Calculated properties

m-HfO2, ruthenium interstitial (Ru_i), net spin 0 μB at charge 0 and 1 μB at charge -1, in a metastable form at charge -1
functional: HSE06
remark: one charge is never the lowest (negative U); such energies were too low in their lab check
vertical photoionization energy (electron release from charge -1): 0.85 eV